Computed values

Q: What does r²SCAN+rVV10 give for SrMgTe2 (space group P2/m)?
A: The magnetic moment is 0.00 μB per atom.

Q: What does hybrid DFT (HSE06) give for Al2MgGeO6 (space group Imma)?
A: The magnetic moment is 0.00 μB per atom.

Q: What does DFT (r2SCAN) give for Ca2BaCsSiAs (space group P4/nmm)?
A: The magnetic moment is 0.00 μB per atom.

Task: estimate the DFT (r2SCAN) result for NbSc2KS4 (space group P2/c).
Answer: magnetic moment 0.00 μB per atom

Task: estimate the hybrid DFT (HSE06) result for NbTiYCsO6F (space group P21).
Answer: magnetic moment 0.00 μB per atom

Task: estimate the DFT (r2SCAN) result for stibiocolumbite (NbSbO4).
Answer: magnetic moment 0.00 μB per atom

Q: What does DFT (r2SCAN) give for Ba5Sb2O2 (space group P4/mmm)?
A: The magnetic moment is 0.00 μB per atom.

Task: estimate the DFT (r2SCAN) result for HgV4C2 (space group P-3m1) (remark: the magnetic order is undecided).
Answer: magnetic moment 0.06 μB per atom

Q: What does HSEsol give for InAuSe2 (space group I-42m)?
A: The magnetic moment is 0.00 μB per atom.

Task: estimate the DFT (r2SCAN) result for InTlNb12Si4C6 (space group P-6).
Answer: magnetic moment 0.00 μB per atom

Task: estimate the DFT (r2SCAN) result for LiNd5S8 (space group I-4) (remark: 4f moments left out).
Answer: magnetic moment 0.00 μB per atom

Task: estimate the r²SCAN+U result for Ir4Cu4PbBa7O24 (space group P2).
Answer: magnetic moment 0.00 μB per atom